H$_2$O(ad) → OH(ad) + H(ad) on Cp/Mo(110) (Cp precoverage 2.3 × 10¹⁴ cm⁻²), 1.75 nm² cell
functional: harmonic transition-state theory on optB88-vdW//rev-vdW-DF2
remark: the same calculation in rev-vdW-DF2 missed its lab check on clean surfaces' barriers; any barrier to entering the layer is left out
log10 of the reaction probability per collision from the gas (300 °C, if the layer doesn't block it): -0.1